First-principles data

Calculations on HfSnGeSiO8 (Cmmm) (2 + 2 superlattice) with PBEsol yield a V/N of 10.4 Å³ per atom.
Calculations on trigonal LaYCF (P3m1, #156) ((3,3) superlattice) with optB88-vdW yield a density of states within about 0.4 eV of the Fermi energy of 0.356 states/eV per atom.
Calculations on orthorhombic LaYNi$_{2}$C$_{4}$ (Pmm2, #25) ((1,1) superlattice) with r2SCAN+rVV10 yield a formation energy of -0.42 eV atom⁻¹.
Calculations on monoclinic TaNbTiCN$_{2}$ (Pm, #6) ((1,1) superlattice) with PET-OMAD-S (machine-learned potential) yield a Hill shear modulus of 136.0 GPa, an E$_{VRH}$ of 346.1 GPa, a highest Gamma-point phonon wavenumber of the calculated cell of 761.7 cm⁻¹, a ν (Hill average) of 0.273, a polycrystalline longitudinal sound velocity of 6.944 km s⁻¹ and a v$_{t}$ (polycrystal) of 3.884 km s⁻¹.
With PBE, we obtain for TaVCo6 (Cmmm) (1 + 1 superlattice) a total magnetic moment per atom of 0.52 μ_B/atom.
Calculations on NbWSe2Te2 (P3m1) with r2SCAN+rVV10 (remark: doubtful: it includes the strain energy of another functional's geometry) yield a formation energy of -0.49 eV atom⁻¹.
Calculations on a 2D sheet of indium(II) selenide (InSe) (double layer, interlayer rotation 180°, Se–Se eclipsed across the interface) with PBE+D3(BJ) yield an E$_{vac}$ − E$_{CBM}$ of 4.51 eV.
Calculations on a sheet of WSSe (two layers, parallel, S over W) with LDA yield an interlayer binding energy of the bilayer of 0.208 J/m^2.